Calculated properties

Q: What does DFT (r2SCAN) give for Cs2HfF6 in P-3m1?
A: The ε_∞ (r2SCAN) is 2.23.

Task: estimate the DFT (r2SCAN) result for ZrBaN₂ in P4/nmm, No. 129.
Answer: ε_∞ (r2SCAN) 6.78

Q: What does DFT (r2SCAN) give for BaGeTeO₆ in P312, No. 149?
A: The ε_∞ (r2SCAN) is 3.24.

Task: estimate the DFT (r2SCAN) result for CdNO₃Br in P1, No. 1.
Answer: ε_∞ (r2SCAN) 3.40

Q: What does DFT (r2SCAN) give for lead selenate in I4₁/a, No. 88?
A: The ε_∞ (r2SCAN) is 4.14.

Task: estimate the DFT (r2SCAN) result for InBiBr₆ in R3̄, No. 148.
Answer: ε_∞ (r2SCAN) 5.21

Q: What does DFT (r2SCAN) give for GaAgTeSe in Pna2₁, No. 33?
A: The ε_∞ (r2SCAN) is 8.64.

Q: What does DFT (r2SCAN) give for K2NiF4-type MgK₂F₄?
A: The ε_∞ (r2SCAN) is 1.96.

Task: estimate the DFT (r2SCAN) result for AlScCO in R3̄m, No. 166.
Answer: ε_∞ (r2SCAN) 7.83

Task: estimate the DFT (r2SCAN) result for TiCa₂O₄ in P2₁/c, No. 14.
Answer: ε_∞ (r2SCAN) 4.57

Task: estimate the DFT (r2SCAN) result for RhGaO₃ in P6₃/mmc, No. 194.
Answer: ε_∞ (r2SCAN) 6.23

Q: What does DFT (r2SCAN) give for Zn₂CaN₂ in P3̄m1, No. 164?
A: The ε_∞ (r2SCAN) is 6.98.